First-principles data

compound; symmetry; system; functional; remark; Ea^eff (V_Lu, a axis, 300 °C), formation + migration [eV]; Q_eff ∥ a (300 °C, Lu antisite-vacancy pair, formation + migration) [eV]; Ea,eff(Lu_i, ∥a, 300 °C), formation plus migration [eV]; Ea,eff(Si_i, ∥a, 300 °C), formation plus migration [eV]
orthorhombic LuSi; Cmcm; 0.2 at.% Si-rich; RPBE + dilute-defect thermodynamics; the same calculation in r2SCAN missed its lab check on diffusion in compounds; 2.72; 11.65; 8.61; 3.24